Calculated properties

Pb2Si3C5 [C2], (100) surface, 11.2 Å film by HSE06@PBE -> ionization energy 4.35 eV
3R-molybdenum(IV) selenide [R3m], 2D form, 2 layers by rev-vdW-DF2 (remark: doubtful) -> ionization energy 5.30 eV
cubic cesium potassium sulfide CsKS [F-43m], (110) face, 10.9 Å film by DFT (PBEsol) -> ionization energy 3.19 eV
tetragonal ordered Ge0.5Si0.5C [I-42d], (110) face, 11.1 Å film, hydrogen-capped by DFT (r2SCAN) -> ionization energy 4.97 eV
trigonal B3P2Sb [P3m1], (11-20) face, 8.5 Å film by DFT (LDA) -> ionization energy 4.99 eV
ilmenite-type lithium metatantalate [R-3], (0001) face, 19.3 Å film by HSE06@PBE -> ionization energy 7.95 eV
disodium sulfate-V, (001) face, 9.3 Å film by WC -> ionization energy 6.80 eV
LiI [Fm-3m], (110) surface, 8.5 Å film by r²SCAN+D3(BJ) -> ionization energy 6.29 eV; vs expt.: LiI (Fm-3m): ionisation energy = 7.3 eV (photoemission threshold)
orthorhombic ordered Sn0.5Ge0.5O2 [Cmmm], (100) face, 13.1 Å film by DFT (PBE) -> ionization energy 7.94 eV
orthorhombic ordered Ge0.25Si0.75 [Pmn21], (100) face, 7.8 Å film, hydrogen-capped by optB86b-vdW -> ionization energy 4.96 eV
SnGe3S2Se2 [Pm], sheet, 1 layer by rVV10 (remark: doubtful) -> ionization energy 4.92 eV
hexagonal Ga3PAs2 [P63mc], (10-10) face, 3.4 Å film by DFT (PBEsol) -> ionization energy 5.32 eV
β-gallium monosulfide [P63/mmc], 2D form, 1 layer by r²SCAN+D4 -> ionization energy 6.57 eV; vs expt.: GaS (P63/mmc): ionisation energy = 6.5 eV
Ga3P2As [Imm2], (010) surface, 11.8 Å film by revPBE -> ionization energy 4.98 eV
wurtzite InP [P63mc], (11-20) surface, 6.2 Å film by DFT (PBEsol) -> ionization energy 5.51 eV; vs expt.: InP (F-43m): ionisation energy = 5.75 eV
orthorhombic GaInSTe [Pmn21], (100) face, 8.2 Å film by DFT (PBE) -> ionization energy 5.38 eV